Simulation summary

Compound, Space group, Functional, Compression modulus [GPa]
Nb4C3O2, No. 8, r2SCAN, 206
scandium tungsten carbide (ScW2C3), No. 194, r2SCAN, 305
Ba4Cu4Sn19 intermetallic, No. 217, r2SCAN+rVV10, 51
PtSiS, No. 160, r2SCAN+D4, 146